Calculated properties

oxygen vacancy (V_O) in the vicinity of the Al2O3/Si(001) interface, interface 2 (bottom Si(001) face against a-Al2O3), d = 3.8 Å into the Al2O3, site bonded to 3 Al atoms by HSE06 (remark: one site in one model; one charge is only metastable; includes a wider rearrangement of the stack; not converged with the cell's size; this method missed its lab check; includes rebonding) -> energy level above the valence band of silicon for a vertical change of charge state from +1 to 0 1.25 eV, lattice relaxation energy following the vertical +1 → 0 transition 1.32 eV, ΔQ (+1/0) 3.1 amu^½ Å